Computed values

* glassy SiO2, reaction Si-O + CH3OH → Si-OCH3 + H-O of one molecule with one Si-O bond, one bond selected for low ETS, r = 1.64 Å, CN(attacked Si) = 4 O, CN(leaving O) = 2 Si, θ(Si–O–Si) = 128°: rev-vdW-DF2 on r²SCAN+rVV10 geometries (remark: the same calculation in r2SCAN+rVV10 missed its lab check on reaction energies; a learned potential made the glass) energy of the product minus that of the free molecule plus the empty glass -0.59 eV
* a-Si3N4 with an areal density of 4.3 per nm² for NH2 and 4.3 per nm² for NH, reaction N-H* + SiH3(NSi2H6) → N-SiH2(NSi2H6)* + H2, 1.16 nm² supercell: ωB97M-V//r²SCAN+rVV10 (remark: not checked against measurements; its edge-sharing tetrahedra may be unusually reactive; one patch of a glass that a learned potential made; the slab has a lower form) energy change of reaction from isolated reactants to adsorbed products -1.14 eV, reaction energy from the separated reactants to the separated products -1.04 eV, energy of desorption of the volatile product 0.10 eV
* elementary step Ru(cyclo[C(CH2CH2)CHCHCHCHCH])(CHD)* → Ru(CHD)* + cyclo[C(CH2CH2)CHCHCHCHCH]* over Ru(10-15), chd: 1,3-cyclohexadiene: r²SCAN+rVV10//rev-vdW-DF2 (remark: this method puts whole depositions too far uphill; a bond is so stretched that an adsorbate may be little more than its pieces) reaction energy for separately adsorbed reactants and products -1.12 eV
* transfer of one chlorine atom from adsorbed MoONCl2 to the Mo/N-terminated β-Mo2N(001) surface to leave adsorbed MoONCl: RPBE//rev-vdW-DF2 (remark: this method puts whole depositions too far uphill) reaction energy for separately adsorbed reactants and products -0.10 eV
* a-Al2O3 with an OH site density of 7.2 sites/nm², reaction O-H* + IMe → O* and (IMe·H)* (IMe = 1,3-dimethylimidazol-2-ylidene), 1.11 nm² supercell: r²SCAN+rVV10 (remark: not checked against measurements; one patch of a glass that a learned potential made; the slab has a lower form) energy change of reaction from isolated reactants to adsorbed products -1.79 eV
* surface reaction HCOOH_ads → COOH_ads + H_ads on Rh(111) with 3.0 × 10¹⁴ cm⁻² of preadsorbed CH2CHCH2, surface cell area 1.01 nm²: rev-vdW-DF2 (remark: not checked against measurements) reaction energy for separately adsorbed reactants and products -0.79 eV
* the reaction HCO* → CH* + O* on Al/Ir-terminated IrAl(110): r²SCAN+rVV10//rev-vdW-DF2 (remark: not checked against measurements) reaction energy for separately adsorbed reactants and products -0.04 eV
* the reaction CH3N(CH3)CHC(CH2)O* → CH3N(CH2)CHC(CH2)O* + H* on Cu(111): rev-vdW-DF2 (remark: not checked against measurements) reaction energy for separately adsorbed reactants and products 0.46 eV
* bare (100) face of TiN, reaction SiMe3(NMe2) → C5H14NSi* + H* (by C-H scission, on the surface's metal atoms; SiMe3(NMe2) = (dimethylamino)trimethylsilane), 1.16 nm² supercell: rev-vdW-DF2//r²SCAN+rVV10 (remark: not checked against measurements) energy change of reaction from isolated reactants to adsorbed products -0.54 eV
* elementary step Nb(CH3)* + H* → Nb* + CH4* on NbSi2(10-12) with Si termination: rev-vdW-DF2 (remark: this method puts whole depositions too far uphill; the surface itself rearranges) reaction energy for separately adsorbed reactants and products 0.30 eV
* H atom transfer from adsorbed CH3CHCHC(CH3)O to the Si-terminated CoSi2(111) surface, leaving CH3CCHC(CH3)O*: RPBE//rev-vdW-DF2 (remark: not checked against measurements) reaction energy for separately adsorbed reactants and products 0.21 eV
* bare C54-phase TiSi2(001), reaction Hf(OtBu)4 → C16H35HfO4* + H* (by C-H scission; Hf(OtBu)4 = tetrakis(tert-butoxo)hafnium), 1.57 nm² supercell: rev-vdW-DF2//r²SCAN+rVV10 (remark: not checked against measurements; the slab has a lower form) energy change of reaction from isolated reactants to adsorbed products -2.51 eV